Calculated properties

formula & space group & system & theory & remark & highest stable charge [e] & lowest stable charge [e] \\
\hline
YAl$_{3}$N$_{4}$ & Cm & Cr replacing Y (CrY), an ordered alloy & HSE06 hybrid DFT & this method missed its lab check & 2 & -1 \\